Calculated properties

At the r²SCAN+D4 level, NH₃S₂Cl₂ [No. 1] shows a computed least direct gap of 3.22 eV. According to HSE06 hybrid DFT, Lu₁₀O₁₁(SeO₃)₄ [No. 1] has a computed least direct gap of 5.20 eV, a density of 7.78 g/cm³ and an energy above competing phases of 26 meV/atom. At the HSE06 hybrid DFT level, TlHg₃O₂F₃ [No. 36] shows a computed least direct gap of 3.14 eV. At the HSE06 hybrid DFT level, SrH₃BO₄ [No. 9] shows a computed least direct gap of 7.16 eV. At the r²SCAN+rVV10 level, Ni₂PdF₆ [No. 162] shows a computed least direct gap of 2.14 eV. According to HSE06 hybrid DFT, RbYb2Br5 [I4/mcm] has a computed least direct gap of 3.45 eV. According to HSE06 hybrid DFT, Ba₂Be₂SnO₆ [No. 166] has a computed least direct gap of 4.77 eV, a density of 5.82 g/cm³ and an energy above competing phases of 46 meV/atom. According to r²SCANh, Li₄SCl₂ [No. 121] has a computed least direct gap of 3.96 eV and a density of 1.26 g/cm³. At the HSE06 hybrid DFT level, BaNiC₂ [No. 38] shows a computed least direct gap of 0.93 eV. At the r²SCAN+U level, VCl2 [Pmmn] shows a computed least direct gap of 2.91 eV. At the HSE06 hybrid DFT level, Pb₂Ti₄O₉F₂ [No. 12] shows a computed least direct gap of 4.08 eV. According to HSE06 hybrid DFT, BeV₂O₆ [No. 5] has a computed least direct gap of 4.05 eV. According to r²SCAN+U, KLaFeO3Cl [P4/nmm] has a computed least direct gap of 3.20 eV. At the HSEsol level, K₂Hg₆S₇ [No. 113] shows a computed least direct gap of 1.42 eV and a density of 6.48 g/cm³. When it is measured, the band gap is 1.51 eV and the density is 6.43 g/cm³ (X-ray density). According to HSE06 hybrid DFT, Cs₂AgTaS₄ [No. 2] has a computed least direct gap of 3.19 eV. According to DFT (PBE), Be4SiN4 [Pmma] has a computed least direct gap of 2.97 eV.